* AuC3NH5Cl (P2_1/m, #11): r2SCAN+rVV10 quadrupole coupling size (Au) 827 MHz, highest NQR line (Au) 414 MHz
* C10H17AuCuN6O (P-1): r2SCAN+rVV10 quadrupole coupling size (Au) 864 MHz, highest NQR line (Au) 432 MHz
* LaIrC2 (Cc): DFT (r2SCAN) quadrupole coupling size (Ir) 1100 MHz, highest NQR line (Ir) 554 MHz
* MoIrP (Pnma): DFT (r2SCAN) quadrupole coupling size (Ir) 146 MHz, highest NQR line (Ir) 78.8 MHz
* BaSrIn (C2/m, #12): DFT (r2SCAN) quadrupole coupling size (Sr) 30.9 MHz, highest NQR line (Sr) 5.14 MHz, field gradient Vzz (In) -3.25 ×10²¹ V/m², field gradient's asymmetry (In) 0.04, quadrupole coupling size (In) 60.7 MHz, highest NQR line (In) 10.1 MHz
* Ba3ZnIr2O9 (P6_3/mmc, #194): DFT (r2SCAN) quadrupole coupling size (Ir) 407 MHz, highest NQR line (Ir) 204 MHz
* BaAuSn2 (C2/c): DFT (r2SCAN) quadrupole coupling size (Au) 143 MHz, highest NQR line (Au) 75.1 MHz
* Zr5Co2Au (I4/mcm, #140): DFT (r2SCAN) quadrupole coupling size (Au) 55.6 MHz, highest NQR line (Au) 27.8 MHz
* Zr2Ir3Al (P6_3/mmc, #194): DFT (r2SCAN) quadrupole coupling size (Ir) 467 MHz, highest NQR line (Ir) 245 MHz
* LaIr3B2 (P6/mmm, #191): DFT (r2SCAN) quadrupole coupling size (Ir) 186 MHz, highest NQR line (Ir) 102 MHz, field gradient Vzz (B) -0.12 ×10²¹ V/m², quadrupole coupling size (B) 0.119 MHz, highest NQR line (B) 0.059 MHz
* Ca2Ir2ZnAl (Ibam, #72): DFT (r2SCAN) quadrupole coupling size (Ir) 61.3 MHz, highest NQR line (Ir) 33.9 MHz
* Nb2IrGa3 (P6_3/mmc, #194): DFT (r2SCAN) quadrupole coupling size (Ir) 49.6 MHz, highest NQR line (Ir) 24.8 MHz
* CaHg2Br6 (C2/c, #15): r2SCAN+rVV10 quadrupole coupling size (Hg) 163 MHz, highest NQR line (Hg) 83.4 MHz
* V2AuSn (I4/mmm, #139): DFT (r2SCAN) quadrupole coupling size (Au) 304 MHz, highest NQR line (Au) 152 MHz
* wurtzstannite Cu2HgGeS4: DFT (r2SCAN) quadrupole coupling size (Hg) 49.6 MHz, highest NQR line (Hg) 26.4 MHz, field gradient's asymmetry (Ge) 0.04
* Ca2AuZn3Ge4 (P-4m2, #115): DFT (r2SCAN) quadrupole coupling size (Au) 107 MHz, highest NQR line (Au) 53.7 MHz
* CsHgPuSe3 (Cmcm, #63): r2SCAN+rVV10 quadrupole coupling size (Hg) 183 MHz, highest NQR line (Hg) 92.3 MHz
* Ba5PdAu (C2/c): DFT (r2SCAN) quadrupole coupling size (Au) 397 MHz, highest NQR line (Au) 200 MHz
* La2CuCoO6 (P2_1/c, #14): r2SCAN+U quadrupole coupling size (Cu) 6.87 MHz, highest NQR line (Cu) 3.48 MHz, field gradient Vzz (Co) 19.7 ×10²¹ V/m², field gradient's asymmetry (Co) 0.32, quadrupole coupling size (Co) 200 MHz, highest NQR line (Co) 42.5 MHz
* Rb2HgSnBr6 (R-3): r2SCAN+rVV10 quadrupole coupling size (Hg) 21.1 MHz, highest NQR line (Hg) 10.5 MHz
* BaIrAl2 (Cmcm): DFT (r2SCAN) quadrupole coupling size (Ir) 496 MHz, highest NQR line (Ir) 248 MHz
* Cu2HgGeTe2Se2 (Fmm2, #42): r2SCAN+rVV10 quadrupole coupling size (Hg) 96.5 MHz, highest NQR line (Hg) 50.1 MHz, field gradient's asymmetry (Ge) 0.43
* NiIr2Ge4 (C2/m, #12): DFT (r2SCAN) quadrupole coupling size (Ir) 277 MHz, highest NQR line (Ir) 145 MHz
* RbHg(OCN)3 (Pnma, #62): DFT (r2SCAN) quadrupole coupling size (Hg) 466 MHz, highest NQR line (Hg) 236 MHz
* ScAuZn11 (C2/m, #12): DFT (r2SCAN) quadrupole coupling size (Au) 73.3 MHz, highest NQR line (Au) 41.6 MHz
* TaNb4Au (P2/m, #10): DFT (r2SCAN) quadrupole coupling size (Au) 41.1 MHz, highest NQR line (Au) 21.7 MHz
* Sc2IrAgC (P4/mmm): DFT (r2SCAN) quadrupole coupling size (Ir) 1167 MHz, highest NQR line (Ir) 584 MHz
* Ca2Au2Sb (Immm, #71): r2SCAN+rVV10 quadrupole coupling size (Au) 464 MHz, highest NQR line (Au) 246 MHz
* MgHfPt6 (P4/mmm): DFT (r2SCAN) quadrupole coupling size (Hf) 174 MHz, highest NQR line (Hf) 37.3 MHz
* CrIrO4 (Cmmm): r2SCAN+U quadrupole coupling size (Ir) 394 MHz, highest NQR line (Ir) 197 MHz
* Y3Mg3Cu2Au (P-62m, #189): DFT (r2SCAN) quadrupole coupling size (Au) 85.7 MHz, highest NQR line (Au) 42.9 MHz
* LaIrPd2Al4 (R-3m, #166): DFT (r2SCAN) quadrupole coupling size (Ir) 29.1 MHz, highest NQR line (Ir) 14.6 MHz